| Compound | Symmetry | Case | Theory | Remark | VBM depth below vacuum [eV] | observed |
|---|---|---|---|---|---|---|
| Hg5Se4Te | I-4m2 | (100) slab, d_slab = 4.4 Å | DFT-PBEsol | - | 5.16 | - |
| In3GaS4 | Cm | nanosheet, thickness of 2 layers | PBE+D3(BJ) | doubtful | 6.23 | - |
| Rb2CO3 | P63/mcm | (10-11) slab, d_slab = 6.1 Å | revPBE | - | 2.94 | - |
| CrSBr | - | sheet | DFT-PBEsol | - | 5.69 | - |
| Mo3WS4Te4 | - | nanosheet | DFT-PBEsol | doubtful | 5.81 | - |
| wurtzite BN | - | (10-10) slab, d_slab = 6.6 Å | HSE06@PBE | - | 6.53 | - |
| Sc5AlN6 | C2/m | (100) surface, 19.9 Å film | DFT-r2SCAN | - | 3.46 | - |
| stishovite (SiO2) | P42/mnm | (001) surface, 5.4 Å film | HSE06@PBE | - | 9.33 | SiO2 (amorphous): ionisation energy 9.4 eV |
| monoclinic NaOH | - | (010) slab, d_slab = 8.4 Å | DFT-PBEsol | - | 4.20 | - |
| 3R-MoSe2 | - | nanosheet, thickness of 2 layers | DFT-PBE | doubtful | 4.97 | - |
| orthorhombic BaBr2 | Pnma | (001) surface, 19.7 Å film | DFT-r2SCAN | - | 6.52 | - |
| KSrCO3F | P-6m2 | (11-20) slab, d_slab = 13.1 Å | DFT-PBEsol | - | 5.54 | - |
| PbCdSeTe | R3m | (11-20) surface, 6.4 Å film | DFT (LDA) | - | 5.13 | - |
| Hf3ZrSeS7 | - | nanosheet | DFT-PBEsol | - | 6.19 | - |
| ZrSSe | Imma | (110) slab, d_slab = 5.3 Å | DFT-r2SCAN | - | 6.03 | - |
| orthorhombic SrZrO3 | Pnma | (100) slab, d_slab = 5.8 Å | DFT-r2SCAN | - | 5.28 | - |
| Ca2OsH6 | Fm-3m | (111) surface, 8.3 Å film | DFT-PBEsol | - | 3.88 | - |
| InGaSSe | Cm | nanosheet, thickness of 2 layers | PBEsol+D3(BJ) | doubtful | 5.62 | - |
| Al2O3 | R-3 | (11-20) slab, d_slab = 7.2 Å | RPBE | - | 7.10 | - |
| InGaZnO4 | R3m | (11-20) surface, 5.0 Å film | DFT-r2SCAN | doubtful: the cell's symmetry or starting geometry may have kept it from a lower structure | 5.95 | - |
| RbF | Fm-3m | (001) surface, 8.2 Å film | LAK | - | 6.15 | - |
| Ta2O5 | - | (010) film, about 13 Å thick | DFT-PBEsol | - | 5.64 | - |
| Zn2SeTe | P3m1 | (11-20) slab, d_slab = 8.3 Å | HSE06@PBE | - | 6.02 | - |
| monoclinic Ga2Se3 | - | (010) slab, d_slab = 11.7 Å | PBE0@PBE | - | 6.33 | - |